Formula; System; Theory; Result
second transition state in the aqueous cleavage of the Si-O bond of Si(OH)F2-OH by H2F3⁻; "3 further explicit waters, etchant at 1 mol/L, associative path; at this point: H transfer"; ωB97M-V/SMD//B3LYP-D4; "Wiberg bond order between the central Si and the leaving O 0.61; IAO partial charge of the central Si 2.01 e; leaving O atom charge (IAO) -0.80 e"
third transition state in the aqueous cleavage of the Si-O bond of SiF3-OGa(OH)2(H2O) (a cluster model of a silicate of Ga) by HF with H3O⁺; "3 further explicit waters, etchant at 1 mol/L, its parts already together, associative path; at this point: Si-O forms and H transfer"; ωB97M-V/SMD//B3LYP-D4; "Wiberg bond order between the central Si and the leaving O 0.57; IAO partial charge of the central Si 2.06 e; leaving O atom charge (IAO) -0.80 e; forming-bond Si–O Wiberg index 0.06"